Formula & Symmetry & System & Theory & Remark & Electron work function [eV] & experiment \\
\hline
C2 Nb1 Ta1(11-20) slab & P-6m2, #187 & 4.5 Å thick & GGA-PBE & - & 3.96 & - \\
Ni1 Ru1 Si2(001) slab & P2_1, #4 & 13.7 Å thick & GGA-PBEsol & - & 4.43 & - \\
Ge1 Pt1 Zr1(110) slab & F-43m, #216 & 6.5 Å thick & GGA-PBEsol & - & 4.12 & - \\
ZrN & P63/mmc & (10-10) surface, 8.2 Å film & GGA-PBE & - & 2.56 & ZrN (Fm-3m): work function = 3.9 eV \\
δ-Al3Ni2(10-10) slab & P-3m1, #164 & 7.0 Å thick & GGA-PBE & - & 4.53 & - \\
LaCeO2Te & I4mm & (100) surface, 4.1 Å film & GGA-PBE & - & 2.25 & - \\
CuCrS2 & R3m & (11-20) surface, 5.2 Å film & GGA-PBEsol & - & 4.99 & - \\
C1 N2 Ta3(010) slab & Amm2, #38 & 9.0 Å thick & GGA-PBEsol & - & 4.67 & - \\
Ga2 Mg1 Sc2(100) slab & P4/mbm, #127 & 3.6 Å thick & r2SCAN+rVV10 & - & 3.41 & - \\
CoNiGeSi & P4mm & (110) surface, 6.6 Å film & optB88-vdW & - & 4.69 & - \\
Pd2 Si2 Th1(100) slab & I4/mmm, #139 & 4.2 Å thick & GGA-PBEsol & - & 4.31 & - \\
N1 Ta1 & - & thin (10-10)-oriented layer, roughly 8 Å in thickness, outermost Ta sites occupied by W & GGA-PBEsol & - & 4.60 & - \\
P1 W1 & - & thin (100)-oriented layer, roughly 11 Å in thickness, outermost P sites occupied by Sb & revPBE & - & 4.58 & - \\
Ni1 Pt1 Zn2(110) slab & Pmmm, #47 & 8.6 Å thick & r²SCAN & - & 4.92 & - \\
As1 Nb1 P1 Ta1(010) slab & Imm2, #44 & 6.8 Å thick & GGA-PBEsol & - & 4.78 & - \\
Cl3 Y2(010) slab & C2/m, #12 & 5.8 Å thick & GGA-PBE & - & 2.97 & - \\
Hf1 O4 Sn1(010) slab & Cmmm, #65 & 3.4 Å thick & GGA-PBEsol & - & 5.93 & - \\
C49-TiSi2(001) slab & - & 3.6 Å thick & DFT-LDA & - & 4.51 & TiSi2 (Fddd): work function = 4 eV (approximate mid-value of reported values) \\
NiAs-type PdSb(10-10) slab & - & 14.3 Å thick & GGA-PBE & - & 4.55 & - \\
Mo1 Ru1 Si1(110) slab & F-43m, #216 & 4.1 Å thick & DFT-LDA & - & 4.48 & - \\
Ta2 Ti1(0001) slab & P-3m1, #164 & 5.7 Å thick & vdW-DF2 & - & 3.47 & - \\
N2 Nb1 Ta1(100) slab & Imm2, #44 & 7.3 Å thick & GGA-PBEsol & - & 4.29 & - \\
ThRh2Si2 & I4/mmm & (100) surface, 6.1 Å film & r2SCAN+SOC & - & 4.14 & - \\
TiSSe & P3m1 & sheet, 2 layers & DFT-LDA & doubtful & 5.80 & - \\